Calculated properties

InGaZnO4 in the amorphous phase, O atom (bonded to 1 In, 1 Ga and 1 Zn; 3.91 Å from the defect) at interstitial H (charge -1; as a hydroxyl; nearest metals Zn at 2.2 Å, Ga at 2.4 Å, Ga at 2.6 Å, In at 2.7 Å and Ga at 3.1 Å) by DFT (r2SCAN) (remark: such values missed their lab check; a learned potential made the glass; the structure isn't a minimum in HSE06; metals trap two of the electrons, and in HSE06 such forms are almost never as stable as charge +1; includes a lasting rearrangement of the glass) -> nuclear quadrupole coupling constant C_Q of ¹⁷O 4.26 MHz, EFG asymmetry parameter η 0.81